GaAlO3 in R32 | DFT (PBE) | formation energy from the elements: -2.38 eV atom⁻¹
SrGa2In2 in Imm2, (010) surface, 9.8 Å film | PBE+D4 | work function Φ: 3.83 eV